Computed values

Q: What does DFT-r2SCAN give for Ca3CrN3 [P63/m] (at 5 GPa) (remark: doubtful)?
A: The density of states within about 0.4 eV of the Fermi level is 0.341 states/eV per atom and the spin polarisation near the Fermi level is 63.18 %.

Q: What does LAK give for ordered Nb$_{0.5}$Ta$_{0.5}$N [P$\bar{6}$m2] (P$\bar{6}$m2-ordered, unlike-pair fraction 25%)?
A: The density of states within about 0.4 eV of the Fermi level is 0.058 states/eV per atom.